NaFe2O3 (P21/m) was studied in r²SCAN+U, where its magnetic moment per atom equals 0.17 μB per atom.
MgVO3 (Pnma, No. 62) was studied in r2SCAN, where its formation enthalpy equals -2.79 eV per atom.
Mo2Be10C7 (R-3m) was studied in r2SCAN, where its energy relative to the most stable decomposition products equals 1 meV atom⁻¹ and its E_coh per atom equals 5.66 eV per atom.
Within PBE, Sn2(BO3)Cl (P321) is found to have a ρ of 4.12 g/cm3, an energy relative to the most stable decomposition products of -20 meV atom⁻¹ and an E_coh per atom of 4.99 eV per atom.
NaNi2S3 (P-3m1, No. 164) was studied in r²SCAN+rVV10, where its calculated VBM–CBM gap equals 0.54 eV.
Within r²SCAN+U, CaMo2O7 (Cmc21, No. 36) is found to have a ρ of 4.54 g/cm3 and an energy relative to the most stable decomposition products of 140 meV atom⁻¹.
Within r2SCAN, Mn3Zn (P4/mmm) is found to have a cell volume per atom of 14.5 Å3/atom.
Hg2ScBr5 (C2/m, No. 12) was studied in r²SCAN+D4, where its formation enthalpy equals -1.22 eV per atom.